{"formula": "CsKCd2SbAs", "sg": "P1", "xc": "GGA-PBEsol", "volume per atom [A^3/atom]": 31.5}
{"formula": "TiV2NbO8", "sg": "Pm, No. 6", "xc": "MACE-MPA-0 (machine-learned potential)", "volume per atom [A^3/atom]": 18.0}
{"formula": "SrCu4Ga4", "sg": "I4/m", "xc": "BEEF-vdW", "DOS within ~0.2 eV of E_F [states/eV per atom]": 0.216}
{"formula": "SrAuO2", "sg": "C2/m, No. 12", "case": "neutral missing O atom (VO) (5-fold site), 24-atom host supercell, chemical potentials taken from the elemental phases", "xc": "LDA", "remark": "doubtful: it includes the strain energy of another functional's geometry", "energy of formation [eV]": 2.99}
{"formula": "Zr2Ti4CrN7", "sg": "I4/mmm", "case": "Mn substituting for Ti (site 1 of 2), 12.5% Mn", "xc": "PBEsol+DMFT", "remark": "not the ground state", "largest long-lived d-shell local moment in the paramagnetic state [μB]": 4.351, "largest equal-time local magnetic moment of any d shell [μB]": 4.436}
{"formula": "Hf2TiTaN", "sg": "P4/mmm, No. 123", "xc": "r²SCAN+SOC", "DOS within ~0.4 eV of E_F [states/eV per atom]": 0.651}
{"formula": "Mn3Cu4Ge2", "sg": "P-62m", "xc": "SevenNet-0 (machine-learned potential)", "formation energy from the elements [eV/atom]": 0.05}
{"formula": "TaSn4S7Se3", "sg": "P3m1", "case": "neutral Se vacancy (site 2 of 3), 45-atom cell", "xc": "r²SCAN+D3(BJ)", "mean radial displacement of the defect's first coordination shell (positive outward) [Å]": -0.003, "maximum host-atom displacement [Å]": 0.652}
{"formula": "Hf3Mn2Ag", "sg": "P4/mmm, No. 123", "case": "Zn at the Ag position (ZnAg), on 1 of 4 sublattice sites", "xc": "PET-OMat-S (machine-learned potential)", "substitution energy [eV]": -0.21}
{"formula": "La4CoSb2", "sg": "Cmmm, No. 65", "xc": "GGA-PBEsol", "DOS within ~0.4 eV of E_F [states/eV per atom]": 0.697, "Hill-averaged shear modulus G_H [GPa]": 23.81, "Young's modulus (Voigt–Reuss–Hill average) [GPa]": 62.28, "frequency of the highest optical mode at Γ in the computed cell [cm-1]": 155.8, "Poisson's ratio (Voigt–Reuss–Hill average)": 0.308, "longitudinal sound speed in the polycrystalline material [km s⁻¹]": 3.456}
{"formula": "SnFBr", "sg": "P2_1/m, No. 11", "case": "O at the F position (OF), on 1 of 12 sublattice sites", "xc": "HSE06", "remark": "doubtful: it includes the strain energy of another functional's geometry", "substitution energy [eV]": 2.44}
{"formula": "MgScPd4Ga2", "sg": "R-3m, No. 166", "case": "(10-10)-oriented surface, 3.8 Å slab", "xc": "GGA-PBEsol", "DOS within ~0.2 eV of E_F [states/eV per atom]": 0.461}
{"formula": "SrPb3S4", "sg": "Cmmm, No. 65", "case": "neutral missing Pb atom (VPb) (site 1 of 2), 32-atom host supercell, chemical potentials taken from the elemental phases", "xc": "GGA-PBEsol", "energy of formation [eV]": 2.85}
{"formula": "Au3Sb2", "sg": "Pbam, No. 55", "xc": "MVS", "theoretical bandgap [eV]": 0.00}
{"formula": "SrCa2Zn2", "sg": "C2/m, No. 12", "case": "La at the Sr position (LaSr), on 1 of 5 sublattice sites", "xc": "r²SCAN+SOC", "remark": "doubtful: it includes the strain energy of another functional's geometry", "substitution energy [eV]": 0.28}
{"formula": "SnTeS4", "sg": "Pmn2_1, No. 31", "case": "atomically thin sheet, 4-layer-thick film", "xc": "PBEsol+D3(BJ)", "ionization potential [eV]": 5.90}